kröhnkite-type Na2Cd(SeO4)2·2H2O was studied in HSE06, where its theoretical band-gap energy equals 5.1 eV.
Within HSE06, K4Ti3S14 (C2/c) is found to have a theoretical band-gap energy of 2.2 eV.
Within r2SCAN, monoclinic ScGaAl2S6 (C2/c) is found to have a theoretical band-gap energy of 1.5 eV.
monoclinic Na3Tl2InI6 (C2/m) was studied in r²SCAN+rVV10, where its theoretical band-gap energy equals 2.6 eV.
Within HSE06, tetragonal NdGdZn2As2O2 (P4mm) (remark: 4f levels left out) is found to have a theoretical band-gap energy of 1.7 eV.
monoclinic ZnTi9S16 (Pc) was studied in HSE06, where its theoretical band-gap energy equals 0.7 eV.
Within r²SCAN+rVV10, triclinic C8H15N3O3S (P-1) is found to have a theoretical band-gap energy of 3.2 eV.
Within HSE06, rhombohedral TlCmTe2 (R-3m) is found to have a theoretical band-gap energy of 1.1 eV.
hexagonal Ti6RhBi2 (P-62m) was studied in r2SCAN, where its theoretical band-gap energy equals 0.0 eV.
Within HSE06, monoclinic Gd2SCl4 (C2/c) is found to have a theoretical band-gap energy of 4.7 eV.
Within HSE06, K2NaMnBr5 (Cmc21) is found to have a theoretical band-gap energy of 4.8 eV.
Within r2SCAN, monoclinic Ba2Co5P4 (C2/m) is found to have a theoretical band-gap energy of 0.0 eV.
monoclinic Al(NH3)2I3 (C2/m) was studied in HSE06, where its theoretical band-gap energy equals 3.2 eV.
EuI3 (Cmcm) was studied in HSE06, where its theoretical band-gap energy equals 0.0 eV.
Within HSE06, orthorhombic Rb2GeP2 (Ibam) is found to have a theoretical band-gap energy of 1.9 eV.
Within HSE06, trigonal Rb3Pb2PaO6 (P-3m1) is found to have a theoretical band-gap energy of 3.8 eV.